DFT results

Ba2ZrTiO6 (space group Fm-3m) / PBE+U (remark: doubtful: it includes the strain energy of another functional's geometry) / E_mix (ref. BaTiO3 and BaZrO3, both Pm-3m) -5.352 meV atom⁻¹
Ba4ZrTi3O12 (space group Im-3m) / r²SCAN+D3(BJ)-ATM (remark: doubtful: the cell and its end members may not have kept one structure) / E_mix (ref. BaTiO3 and BaZrO3, both Pm-3m) 5.965 meV atom⁻¹